DFT-r2SCAN gives Ni substituting for Sc at the Σ5 (210)[001] symmetric tilt grain boundary in L12 Al3Sc (substituting on the most compressed Sc site, one solute atom per 1.12 nm²) (remark: not checked against measurements; the solute relaxes over 1 Å off that site) a solute segregation energy, referenced to a substitutional site in bulk Al<sub>3</sub>Sc (negative values favour segregation) of -1.21 eV.